Calculated properties

At the PBE level, lead titanium tin oxide (Pb2TiSnO6) (P4/mmm) (constrained to the Ba2TiSnO6 lattice) shows an avg. NN distance rNN of 2.198 Å and a mean bond length between the Pb site and its 12 nearest neighbours of 2.907 Å.
According to PBE, ordered Ge0.2Si0.8C (R3m) (constrained to the PbSi4C5 lattice) has an avg. NN distance rNN of 1.969 Å and a mean bond length between the Ge site and its 4 nearest neighbours of 2.026 Å.
At the PBE level, InGa2PAs2 (P3m1) (-3.6% strain along [1-100], no Poisson relaxation) shows an avg. NN distance rNN of 2.442 Å, a shortest P–neighbor distance in the first coordination shell of 2.377 Å and a maximum distance from P to its first-shell neighbors of 2.452 Å.
At the PBE level, a sheet of GeS shows an avg. NN distance rNN of 2.424 Å, a thickness excluding van der Waals radii of 2.566 Å, a unit-cell edge length a of 3.649 Å, a b-axis length of 4.479 Å and a mean bond length between the S site and its 3 nearest neighbours of 2.452 Å.
At the PBE+D3(BJ) level, ordered Zr0.5Hf0.5O2 (P-3m1) (constrained to the ZrTiO4 lattice) shows an avg. NN distance rNN of 2.076 Å and a mean bond length between the Hf site and its 6 nearest neighbours of 2.078 Å.
According to PBEsol, iridium platinum silicide (IrPtSi2) (Pmn21) (applied [010]–[100] shear of +1.5%) has an avg. NN distance rNN of 2.401 Å, a shortest Pt–neighbor distance in the first coordination shell of 2.402 Å and a maximum distance from Pt to its first-shell neighbors of 2.982 Å.
At the PBEsol level, Cs2AgBiBr6 double perovskite (biaxially strained by -2.4% in the (001) plane, cell otherwise fixed) shows an avg. NN distance rNN of 2.936 Å, a shortest Cs–neighbor distance in the first coordination shell of 3.861 Å and a maximum distance from Cs to its first-shell neighbors of 3.909 Å.
At the rVV10 level, HfSnSe2Te2 (P2/m) (constrained to the HfPtSe2Te2 lattice) shows an avg. NN distance rNN of 2.782 Å and a mean bond length between the Sn site and its 6 nearest neighbours of 2.892 Å.
According to PBE, lead nickel tin sulfide (PbNi3SnS2) (R-3m) (biaxially strained by +2.4% in the (0001) plane, cell otherwise fixed) has an avg. NN distance rNN of 2.377 Å, a shortest Sn–neighbor distance in the first coordination shell of 2.829 Å and a maximum distance from Sn to its first-shell neighbors of 2.829 Å.
At the PBEsol level, scandium nitride (ScN) (Fm-3m) (constrained to the InN lattice) shows an avg. NN distance rNN of 2.320 Å and a mean bond length between the Sc site and its 6 nearest neighbours of 2.320 Å.
At the PBE level, LuVO4 (P21) (on the lattice of LuNbO4) shows an avg. NN distance rNN of 1.890 Å and a mean bond length between the V site and its 7 nearest neighbours of 2.091 Å.
According to PBE, a 2D form of Sb2Te3 (+1.5% in-plane biaxial strain) has an avg. NN distance rNN of 3.062 Å, a thickness excluding van der Waals radii of 7.295 Å, a shortest Sb–neighbor distance in the first coordination shell of 3.028 Å and a maximum distance from Sb to its first-shell neighbors of 3.199 Å.
According to PBE, a 2D form of hafnium molybdenum zirconium telluride (HfMoZr2Te8) has an avg. NN distance rNN of 2.844 Å, a thickness excluding van der Waals radii of 3.703 Å, a unit-cell edge length a of 7.740 Å, a b-axis length of 13.35 Å and a mean bond length between the Mo site and its 6 nearest neighbours of 2.813 Å.
According to PBEsol, Cu2CdSnO4 (P-3m1) (-3% uniaxial strain along [1-100], other dimensions held) has an avg. NN distance rNN of 1.886 Å, a shortest Sn–neighbor distance in the first coordination shell of 2.178 Å and a maximum distance from Sn to its first-shell neighbors of 2.198 Å.
At the PBE level, a sheet of ZrPtS2Se2 (+3.2% biaxial strain in its plane) shows an avg. NN distance rNN of 2.490 Å, a thickness excluding van der Waals radii of 3.108 Å, a shortest Zr–neighbor distance in the first coordination shell of 2.477 Å and a maximum distance from Zr to its first-shell neighbors of 2.891 Å.
At the r2SCAN level, a sheet of In2SeS (-1.2% biaxial strain in its plane) shows an avg. NN distance rNN of 2.578 Å, a thickness excluding van der Waals radii of 5.282 Å, a shortest S–neighbor distance in the first coordination shell of 2.535 Å and a maximum distance from S to its first-shell neighbors of 2.535 Å.
At the rev-vdW-DF2 level, ordered WS0.25Se1.75 (P3m1) (biaxially strained by +2.4% in the (0001) plane, cell otherwise fixed) shows an avg. NN distance rNN of 2.542 Å, a shortest Se–neighbor distance in the first coordination shell of 2.558 Å and a maximum distance from Se to its first-shell neighbors of 2.567 Å.
According to PBEsol, ordered InGa0.5Al0.5O3 (R3) (constrained to the Sc2GaAlO6 lattice) has an avg. NN distance rNN of 1.930 Å and a mean bond length between the In site and its 6 nearest neighbours of 2.159 Å.
At the PBEsol level, the Zn-Ga compound Zn5Ga (P-6m2) (-4.5% strain along [1-100], no Poisson relaxation) shows an avg. NN distance rNN of 2.589 Å, a shortest Zn–neighbor distance in the first coordination shell of 2.589 Å and a maximum distance from Zn to its first-shell neighbors of 3.019 Å.
According to PBE, a sheet of GeSSe has an avg. NN distance rNN of 2.494 Å, a thickness excluding van der Waals radii of 2.914 Å, a unit-cell edge length a of 3.538 Å and a mean bond length between the Ge site and its 6 nearest neighbours of 2.510 Å.
At the PBEsol level, magnesium zinc oxide (MgZn2O3) (Cc) (-4.5% strain along [001], no Poisson relaxation) shows an avg. NN distance rNN of 1.939 Å, a shortest Zn–neighbor distance in the first coordination shell of 1.942 Å and a maximum distance from Zn to its first-shell neighbors of 1.972 Å.
According to PBEsol, rutile GeO2 (P42/mnm) (+1.6% uniaxial strain along [100], other dimensions held) has an avg. NN distance rNN of 1.889 Å, a shortest Ge–neighbor distance in the first coordination shell of 1.889 Å and a maximum distance from Ge to its first-shell neighbors of 1.937 Å.
At the r2SCAN level, ordered ZrSi0.5Ge0.5 (Pmmm) (constrained to the Ti2SiGe lattice) shows an avg. NN distance rNN of 2.627 Å and a mean bond length between the Zr site and its 12 nearest neighbours of 2.801 Å.
According to PBE, Ru2RhNiAl4 (R-3m) (-3% uniaxial strain along [0001], other dimensions held) has an avg. NN distance rNN of 2.470 Å, a shortest Rh–neighbor distance in the first coordination shell of 2.499 Å and a maximum distance from Rh to its first-shell neighbors of 2.573 Å.